| Compound | Space group | Case | experimental value | Theory | Remark | Result |
|---|---|---|---|---|---|---|
| In2SeS | Cm | -2% uniaxial deformation along [010] | - | r2SCAN+D3(BJ) | - | energy relative to the unstrained cell 1.859 meV/atom; uniaxial stress, positive in tension -1.175 GPa |
| β-Ga2O3 | - | (001) biaxial strain, ε = +2% | unstrained Ga2O3 (β, C2/m): smallest direct gap 4.9 eV (ARPES) | LDA | - | calculated smallest direct gap 1.964 eV |
| BaPdGeSi2 | I4mm | - | - | LDA | - | volume 20 Å³ per atom |
| Si6CSn2Ge3 | C2 | (001) biaxial strain, ε = +1.6% | - | r²SCAN | - | volume 21 Å³ per atom |
| AgHgPSe4 | Pc | - | - | r2SCAN+SOC | doubtful: it includes the strain energy of another functional's geometry | formation energy -0.2 eV per atom |
| Cd2Sc3InO8 | R-3m | (0001) biaxial strain, ε = -3.6% | - | SevenNet-0 (machine-learned potential) | - | volume 13 Å³ per atom |
| Pd2Ga3 | P-3m1 | - | - | RPA@r2SCAN | - | formation energy -0.6 eV per atom |
| Li2NaInCl6 | R3 | - | - | GGA-PBEsol | - | formation energy -1.6 eV per atom |
| ScBiSe3 | P21/m | - | - | GGA-PBEsol | - | hole mass (harmonic mean over directions) 0.462 m_e; shear modulus (Hill average) 14.15 GPa; Young's modulus (Hill average) 36.37 GPa; Poisson's ratio (Hill average) 0.285; longitudinal speed of sound in a polycrystal 2.799 km/s |
| HfZrCoNi | Amm2 | (001) biaxial strain, ε = +2% | - | LDA (VWN) | - | density of states within about 0.2 eV of the Fermi level 0.768 states/eV per atom; mean Fermi velocity 3.187 10⁵ m/s |
| Ag3Cu | P63/mmc | - | - | WC | - | density of states within about 0.2 eV of the Fermi level 0.306 states/eV per atom |
| 3R-CuAlO2 | - | -1% uniaxial deformation along [0001] | - | PBEsol+DMFT | - | calculated band gap 4.1 eV |